DFT results

We ran DFT (r2SCAN) on the Co-Ag-Cu compound Co2AgCu (I4/mmm, No. 139) and found that its formation energy is 0.32 eV per atom.
When Nb3Ir5 (Amm2) is calculated with PET-OMat-S (machine-learned potential), the formation energy is -0.52 eV per atom.
We ran SG4 on CdZn2CuMg3Si2 (Amm2, No. 38) and found that its formation energy is -0.07 eV per atom.
We ran DFT (r2SCAN) on the Sc-Pt-Cu compound Sc6PtCu5 (Cmmm, No. 65) and found that its formation energy is -0.48 eV per atom.
We ran r²SCAN+D3(BJ) on a free-standing 2D crystal of tin gold fluoride SnAu2F8 (P-1, No. 2) (1 layer) and found that its formation energy is -1.67 eV per atom.
When Zn4Cd2STe2Se3 (Cm, No. 8) is calculated with hybrid DFT (HSE06), the formation energy is -0.74 eV per atom.
We ran PET-MAD-S 1.6 (machine-learned potential) on TaMo6 (R-3m) and found that its formation energy is -0.07 eV per atom.
When the tantalum vanadium nitride TaVN (Cm, No. 8) is calculated with DFT (PBEsol), the formation energy is -1.05 eV per atom.
When the Cu-Ni-Ag-Al compound CuNi5Ag6Al4 (Fmm2, No. 42) is calculated with MACE-MPA-0 (machine-learned potential), the formation energy is -0.08 eV per atom.
When the Hf-Ti-Al compound HfTi2Al2 (P4/mbm, No. 127) is calculated with mBEEF (remark: doubtful: it includes the strain energy of another functional's geometry), the formation energy is -0.32 eV per atom.
When Pu4SO3F4 (I-42m) is calculated with BEEF-vdW (remark: doubtful: it includes the strain energy of another functional's geometry), the formation energy is -3.21 eV per atom.
We ran SevenNet-0 (machine-learned potential) on ScAl2GaO6 (R3) and found that its formation energy is -2.84 eV per atom.